Simulation summary

Task: estimate the r2SCAN result for carbon at the aluminum position in aluminum antimonide (charge +1).
Answer: off-center displacement of C 0.00 Å

Task: estimate the r2SCAN result for carbon at the indium position in bixbyite indium oxide (Ia-3, cubic) (C2-symmetric In site, charge +1, C relaxed off the site, like an interstitial beside a vacancy).
Answer: off-center displacement of C 1.12 Å

Q: What does r2SCAN give for carbon at the nitrogen position in aluminum nitride (neutral, 1 unpaired electron)?
A: The off-center displacement of C is 0.07 Å.